First-principles data

r²SCAN predicts that the (001) surface of tetragonal SrZnF₄ (strontium zinc fluoride) (#88) has an E_vac − E_VBM of 8.3 eV. r²SCAN predicts that the (110) surface of orthorhombic TiW₂N₅ (titanium tungsten nitride) (#63) has an E_surf of 1.0 J m⁻².